Calculated properties

crystal & symmetry & functional & remark & result \\
\hline
MnHf$_{3}$Te$_{4}$ & P-3m1, #164 & r²SCAN+rVV10 & - & formation energy -0.5 eV per atom \\
GaNbWS$_{5}$ & P1, #1 & r²SCAN+rVV10 & - & volume 20 Å³ per atom \\
V$_{16}$Zn$_{3}$Sn$_{5}$ & P4/mmm, #123 & r²SCAN & - & volume 15 Å³ per atom \\
Sr$_{2}$YCoO$_{5}$ & P4/mmm, #123 & r²SCAN+U & - & density 5.47 g/cm³; energy above competing phases 111 meV/atom; states at Fermi level 0.26 per eV per atom \\
Ca$_{2}$NbMoO$_{6}$ & P2$_{1}$/c, #14 & r²SCAN & - & formation energy -2.9 eV per atom \\
Nd4Cu5O11 & C2/m & r²SCAN & 4f moments left out & net magnetic moment 0.0 μB per atom \\
BaZnAs$_{2}$O$_{5}$ & Cmcm, #63 & r²SCAN & - & volume 17 Å³ per atom \\
TiHg & P4/mmm, #123 & r²SCAN & - & largest atomic moment 1.00 μB; magnetisation 0.00 T; size of the spin polarisation at Fermi level 0.00 %; lead of parallel spins over the best other order -6 meV per magnetic atom \\